DFT (LDA) run on HfTe5, isolated sheet (remark: doubtful) finished: VBM depth below vacuum = 5.07 eV
r²SCAN+D4 run on AuAlS2(110) slab (P2/c, monoclinic), slab thickness = 12.6 Å finished: VBM depth below vacuum = 6.17 eV
DFT (LDA) run on Ca6S5(010) slab (C2/m, monoclinic), slab thickness = 17.9 Å finished: VBM depth below vacuum = 3.18 eV
WC run on BeP2(001) slab (C2/c, monoclinic), slab thickness = 11.2 Å finished: VBM depth below vacuum = 4.42 eV
hybrid DFT (HSE06) run on Tl2ZrF6(10-10) slab (P-3m1, trigonal), slab thickness = 15.8 Å finished: VBM depth below vacuum = 8.07 eV
DFT (r2SCAN) run on Cd3Se2Te(010) slab (Imm2, orthorhombic), slab thickness = 13.2 Å finished: VBM depth below vacuum = 5.63 eV
DFT (r2SCAN) run on WSi2O6(001) slab (C2/c, monoclinic), slab thickness = 4.8 Å finished: VBM depth below vacuum = 5.45 eV
HSEsol+SOC run on Hg3S2Se(11-20) slab (P3m1, trigonal), slab thickness = 4.2 Å finished: VBM depth below vacuum = 6.02 eV
DFT (r2SCAN) run on CaBiS2Br(010) slab (C2/m, monoclinic), slab thickness = 8.0 Å finished: VBM depth below vacuum = 6.03 eV
vdW-DF3-opt2 run on Ba2SrS3(010) slab (Immm, orthorhombic), slab thickness = 9.3 Å finished: VBM depth below vacuum = 4.51 eV
DFT (r2SCAN) run on AgGaOS(110) slab (P21/c, monoclinic), slab thickness = 9.2 Å finished: VBM depth below vacuum = 6.00 eV
hybrid DFT (HSE06) run on Fe5O8(100) slab (C2/m, monoclinic), slab thickness = 9.5 Å (remark: doubtful: this k-mesh is coarse for a metal) finished: VBM depth below vacuum = 5.21 eV
DFT-PBEsol run on SrSnS2(010) slab (P21/m, monoclinic), slab thickness = 8.3 Å finished: VBM depth below vacuum = 4.46 eV
mTASK run on Ge2AlTaO6 (R3), sheet, 2 layers (remark: doubtful) finished: VBM depth below vacuum = 5.88 eV
AM05 run on Y2Te3(001) slab (Fddd, orthorhombic), slab thickness = 12.9 Å finished: VBM depth below vacuum = 4.79 eV
rev-vdW-DF2 run on Cd2HgTe3(110) slab (Cmc21, orthorhombic), slab thickness = 13.8 Å finished: VBM depth below vacuum = 5.23 eV
N12-SX run on ordered MoS1.5Te0.5 (P2/m, monoclinic), isolated sheet, 3-layer slab (remark: doubtful) finished: VBM depth below vacuum = 5.76 eV
hybrid DFT (HSE06) run on TaAlN2(11-20) slab (P3m1, trigonal), slab thickness = 6.2 Å finished: VBM depth below vacuum = 3.86 eV
DFT-PBEsol run on PbCdSnTe3(100) slab (Imm2, orthorhombic), slab thickness = 4.4 Å finished: VBM depth below vacuum = 4.48 eV
DFT (r2SCAN) run on Rb2Sb2Al2O7(10-11) slab (P-3m1, trigonal), slab thickness = 12.7 Å finished: VBM depth below vacuum = 4.91 eV
hybrid DFT (HSE06) run on Y2Sc2AlN5(100) slab (C2/m, monoclinic), slab thickness = 14.1 Å finished: VBM depth below vacuum = 2.95 eV
PBEsol+D3(BJ) run on ordered K0.5Li0.5CuBr2(001) slab (I222, orthorhombic), slab thickness = 8.3 Å finished: VBM depth below vacuum = 5.48 eV
DFT (r2SCAN) run on KBr3(010) slab (P-1, triclinic), slab thickness = 12.3 Å finished: VBM depth below vacuum = 6.57 eV
vdW-DF2 run on ordered Mg0.25Zn0.75O(010) slab (Cmcm, orthorhombic), slab thickness = 7.8 Å finished: VBM depth below vacuum = 5.31 eV
HSE12 run on NaHgSe(010) slab (C2/m, monoclinic), slab thickness = 10.7 Å finished: VBM depth below vacuum = 5.44 eV
hybrid DFT (HSE06) run on ordered Cd0.2Zn0.8Se0.4Te0.6(11-20) slab (R3m, rhombohedral), slab thickness = 8.4 Å finished: VBM depth below vacuum = 5.94 eV
OFR2 run on ZrSn3Se8 (P2/m, monoclinic), isolated sheet, 2-layer slab finished: VBM depth below vacuum = 6.10 eV
HSE06+D3 run on BaSbSe2F (P21/c, monoclinic), isolated sheet, 2-layer slab finished: VBM depth below vacuum = 6.07 eV
HSE06+D3(BJ) run on ThSe2Cl2 (C2/m), sheet, 3 layers finished: VBM depth below vacuum = 6.33 eV
HSEsol run on KLiZnTe2(100) slab (I-4m2, tetragonal), slab thickness = 4.3 Å finished: VBM depth below vacuum = 5.12 eV
HSE06+D3 run on ordered W0.5Mo0.5SeTe (Cm, monoclinic), isolated sheet, 2-layer slab finished: VBM depth below vacuum = 5.21 eV
hybrid DFT (HSE06) run on CsAgSe4(100) slab (P212121, orthorhombic), slab thickness = 8.6 Å finished: VBM depth below vacuum = 4.69 eV